DFT results

cubic YSc7 [Fm-3m, #225], Zr atom occupying an Y lattice site, 1/4 substitution / MACE-MPA-0 (machine-learned potential) / energy of substitution -0.3 eV
monoclinic PbSn4Te5 [C2/m, #12], Ag atom occupying a Sn lattice site (site 2 of 2), 1/12 substitution / rev-vdW-DF2 (remark: doubtful: it includes the strain energy of another functional's geometry) / energy of substitution 0.9 eV
monoclinic In2Al3P5 [C2, #5], Ge atom occupying an In lattice site, 1/6 substitution / DFT-HSE06 (remark: doubtful: it includes the strain energy of another functional's geometry) / energy of substitution 1.7 eV
tetragonal Ca4BiTe2Br [I4/mmm, #139], I atom occupying a Te lattice site, 1/10 substitution / DFT-PBEsol (remark: doubtful) / energy of substitution 0.5 eV
TiSn3S7Se [R3m], Cl substituting for S (site 3 of 3), 1 in 14 / DFT-PBEsol / energy of substitution -0.8 eV
tetragonal NbRh [P4/mmm, #123], Sc atom occupying a Nb lattice site, 1/16 substitution / DFT-HSE06 (remark: doubtful: it includes the strain energy of another functional's geometry) / energy of substitution -0.6 eV
MoRu10Co [R-3], Ir substituting for Co, 1 in 4 / DFT-r2SCAN / energy of substitution -0.8 eV
trigonal Sr3Cu2Zn2Sb4 [P-3m1, #164], Hg atom occupying a Zn lattice site, 1/6 substitution / r2SCAN+D3(BJ)-ATM / energy of substitution 0.5 eV
cubic Ti3In [Pm-3m, #221], Au atom occupying an In lattice site, 1/8 substitution / PET-MAD-S 1.6 (machine-learned potential) / energy of substitution -0.1 eV
orthorhombic CuPS [Pnma, #62], Se atom occupying a P lattice site, 1/8 substitution / DFT-HSE06 / energy of substitution 1.4 eV
Mn2CoSn [F-43m], Ti substituting for Mn (next to 4 Mn and 4 Sn), 1 in 16 / r2SCAN+rVV10 (remark: doubtful: it includes the strain energy of another functional's geometry) / energy of substitution 0.0 eV
trigonal MgCd5Se2Te4 [P3m1, #156], Sb atom occupying a Te lattice site (site 3 of 4), 1/12 substitution / DFT-r2SCAN / energy of substitution 2.3 eV
triclinic Cd5SSeTe3 [P1, #1], Ga atom occupying a Cd lattice site (next to 1 S, 2 Se and 1 Te), 1/15 substitution / r2SCAN+SOC (remark: doubtful: it includes the strain energy of another functional's geometry) / energy of substitution 1.2 eV
rhombohedral Te2Se [R3m, #160], Sb atom occupying a Se lattice site, 1/16 substitution / r2SCAN+rVV10 (remark: doubtful: it includes the strain energy of another functional's geometry) / energy of substitution 0.9 eV
Cu2Sn [P4/nmm], In substituting for Sn, 1 in 8 / SG4 (remark: doubtful: it includes the strain energy of another functional's geometry) / energy of substitution 0.3 eV
In6AsSb5 [P1], Pb substituting for In (site 3 of 6), 1 in 18 / DFT-r2SCAN (remark: doubtful) / energy of substitution 0.9 eV